We ran mBJ on InGaTa2O8 (Cm) and found that its calculated minimum direct energy gap is 5.841 eV.

We ran EV93 on NbWMn2 (Fm-3m) and found that its calculated E_gap is 0.0 eV.

We ran PBEsol on RbZnCoH6 (P312, #149) and found that its average electron effective mass is 1.53 mₑ.

We ran TPSS on RaN2 (C2/c, #15) (ε_biax = -1.5% in the (010) plane) and found that its calculated E_gap is 0.0 eV.

When Hf2GaN (P63/mmc) is calculated with LDA (VWN), the near-Fermi-level density of states (DOS, window half-width ≈ 0.2 eV) is 0.296 states/eV per atom.

We ran r2SCAN+rVV10 on Fe3GeTe2 (P63/mmc) and found that its atomic volume is 19 Å^3/atom.

When Ba2TiNbO6 (P4/mmm, #123) is calculated with LDA, the ΔEf is -3.4 eV atom⁻¹.

We ran r2SCAN on B5N3As2 (Cm, #8) (ε_biax = -2% in the (001) plane) and found that its distance from arsenic to the furthest atom in its first coordination sphere is 2.068 angstrom and its out-of-plane strain ε⊥ for the (001) orientation is 0.865 %.

When FeCo6Pd (Pmm2) is calculated with HSE06, the near-Fermi-level density of states (DOS, window half-width ≈ 0.2 eV) is 0.265 states/eV per atom, the DOS spin polarization near EF is -21.17 % and the largest atomic spin magnetic moment is 3.289 μB.

We ran PET-OMat-S (machine-learned potential) on UCo4Ga (F-43m, #216) and found that its atomic volume is 13 Å^3/atom.

When PdAgZnAl (F-43m, #216) is calculated with r2SCAN, the ΔEf is -0.4 eV atom⁻¹.

We ran r2SCAN on Zr3Ir2RhAl3 (P-62m, #189) and found that its ΔEf is -1.0 eV atom⁻¹.

We ran AK13 on Zr2SnS6 (P-3m1) (-1.2% biaxial strain in the (0001) plane) and found that its average electron effective mass is 0.78 mₑ.

When Zr2TlN (P63/mmc) is calculated with SevenNet-0 (machine-learned potential), the ΔEf is -1.0 eV atom⁻¹.

We ran r2SCAN on CaBeSbH (P3m1, #156) and found that its bulk modulus B is 56 GPa.

When Ta8Ru3Cu (P4/mmm, #123) is calculated with BEEF-vdW, the atomic volume is 17 Å^3/atom.